First-principles data

ordered In$_{0.4}$Ga$_{0.6}$P (R3m), (0001) in-plane biaxial strain of -1.5%
functional: PET-OMat-S (machine-learned potential)
volume: 22.6 Å³/atom

Mn$_2$Ir$_3$Ni$_3$ (P4mm)
functional: PBE
density of states within about 0.2 eV of the Fermi level: 0.856 states/eV per atom
spin polarisation near the Fermi level: 19.84 %
largest spin moment on one atom: 2.939 μB

LaAg$_2$ (P6/mmm)
functional: PBEsol
volume: 23.4 Å³/atom

ZrSiC2 (R3m), +4.5% biaxial strain in the (0001) plane
functional: PBE
lattice constant a: 3.463 Å
lattice constant c: 16.57 Å
density: 4.147 g/cm³
mean distance to the nearest neighbour: 2.007 Å
shortest distance from C to its first shell of neighbours: 1.893 Å
longest distance from C to its first shell of neighbours: 2.230 Å

NbNi$_4$ (I4/m)
functional: SevenNet-0 (machine-learned potential)
volume: 12.0 Å³/atom

Ta$_3$Mo$_2$ (Fmmm)
functional: AM05
remark: doubtful: it includes the strain energy of another functional's geometry
formation energy: -0.06 eV/atom

AlZr (P-6m2)
functional: PBE
volume: 20.1 Å³/atom

alpha-moly disilicide
functional: PBE
lowest optical phonon at the zone centre (negative if imaginary): 266.7 cm⁻¹

Sr$_3$PbF$_8$ (Cmmm)
functional: PBE+D3
remark: doubtful
hole mass (harmonic mean over directions): 4.264 m_e

BaPb$_3$V$_4$O$_{12}$ (R-3)
functional: PBE+U
net magnetic moment: 0.10 μB/atom

LaLuAl$_2$O$_6$ (R32)
functional: PBEsol
lattice constant a: 5.285 Å
lattice constant c: 12.80 Å
density: 7.463 g/cm³
mean distance to the nearest neighbour: 1.971 Å
shortest distance from La to its first shell of neighbours: 2.366 Å
longest distance from La to its first shell of neighbours: 2.366 Å

Zn$_6$STe$_5$ (Cm), (010) in-plane biaxial strain of +2%
functional: PBE
energy relative to the unstrained cell: 5.473 meV/atom
mean in-plane stress, positive in tension: 1.756 GPa

wurtzite zinc monosulfide
functional: r2SCAN
melting point: 1831 K
experiment: ZnS (wurtzite, P63mc): melting point 1850 °C (at 150 atm)

ordered Mg$_{0.5}$Cd$_{0.25}$Zn$_{0.25}$O (P4mm)
functional: r2SCAN
mean electron effective mass: 0.28 m_e

TiSn3O8 (I-42m)
functional: PBE
volume: 11.5 Å³/atom

ordered Sn$_{0.5}$Ge$_{0.5}$Se, nanosheet
functional: PBE
lattice constant a: 4.106 Å
lattice constant b: 4.434 Å
mean distance to the nearest neighbour: 2.625 Å
height between the outermost atoms: 2.691 Å
shortest distance from Ge to its first shell of neighbours: 2.548 Å
longest distance from Ge to its first shell of neighbours: 2.686 Å